Calculated properties

| compound | symmetry | system | functional | remark | specific surface energy [J/m^2] |
|---|---|---|---|---|---|
| (10-10)-oriented NaAu2Tl surface | P63/mmc | - | r²SCAN | - | 0.5 |
| (130)-oriented PrRe4B4 surface | P42/n | - | r²SCAN | - | 2.2 |
| (21-30)-oriented nickel(II) dichromate surface | P63/m | - | r²SCAN+U | - | 0.4 |
| (21-34)-oriented CaMgTe2 surface | R-3m | - | r²SCAN+rVV10 | - | 0.6 |
| (211)-oriented Ac2InGe2 surface | P4/mbm | - | GGA-PBEsol | - | 0.9 |
| monazite-type strontium chromate(VI) | - | (100) facet, spin-paired calculation | r²SCAN | - | 0.4 |
| (01-18)-oriented CuPt-ordered Ga2AsP surface | - | - | r²SCAN | - | 0.8 |
| (40-41)-oriented Nb4As3Se surface | P-6m2 | - | r²SCAN | - | 1.8 |
| (210)-oriented BeSiP2 surface | P-4m2 | - | r²SCAN | - | 1.4 |
| K4Zn7Sn6Sb10 | R3c | (11-20) surface | r²SCAN | - | 0.4 |
| (110)-oriented AgGaSi2P4 surface | I-4 | - | r²SCAN+rVV10 | may be polar | 1.0 |
| Ca2Mg2Zn15 | R-3m | (01-15) surface | r²SCAN | - | 1.0 |
| (112)-oriented Co7Ni8Ga surface | P4/mmm | - | r²SCAN | - | 2.4 |
| (13-2)-oriented Ag2Ge2Sb2Se5S surface | Pc | - | r²SCAN | - | 0.3 |
| (001)-oriented FePtSb5As surface | C2/m | spin-paired calculation | r²SCAN | - | 0.9 |
| (112)-oriented MnNiSn surface | Cmcm | - | r²SCAN | - | 1.2 |
| (130)-oriented HgTiMoO6 surface | Pbcn | - | r²SCAN | - | 0.3 |
| (10-2)-oriented Cs2Ag surface | P21/m | - | r²SCAN | - | 0.1 |
| (312)-oriented Mo2Si surface | I4/mcm | - | r²SCAN | - | 2.6 |
| (C2H6)(CH4)(HCl)2(PCl2F) | P-1 | (3-10) facet | r²SCAN+rVV10 | - | 0.1 |
| MgAs2O6 | P-31m | (11-22) surface | r²SCAN | - | 1.1 |
| (116)-oriented TiPt7BeSi surface | I4mm | - | r²SCAN | - | 1.9 |
| Al3B5 | R-3m | (0001) surface | r²SCAN | - | 0.9 |
| Mg2ScAsSe2 | P3m1 | (01-11) surface | r²SCAN+rVV10 | - | 0.8 |